Computed values

We ran PBEsol+DMFT on ordered Ba$_{0.5}$Sr$_{0.5}$RuO$_{3}$ (space group P6$_{3}$/mmc) (under 4 GPa pressure) and found that its maximum long-time d-shell magnetic moment in the paramagnetic phase is 0.658 μB, its max. d-shell μ$_{inst}$ is 1.645 μB and its quasiparticle mass enhancement is 1.731.